At the r2SCAN level, α-Sr3P2O8 (R-3m) (+1% uniaxial strain along [11-20]) shows an avg. transverse strain ε<sub>T</sub> of -0.265 %.